Computed values

rhombohedral RuCoNi$_2$Si$_8$ (No. 166), at 9 GPa / HISS / density of states within about 0.4 eV of the Fermi level 0.181 states/eV per atom